| formula | space group | case | method | magnetization M [Bohr magnetons per atom] |
|---|---|---|---|---|
| FeCo | Pm-3m | (110) surface, 9.9 Å film | PBEsol | 2.23 |
| VHfZrNbO8 | I-4 | - | PBEsol | 0.17 |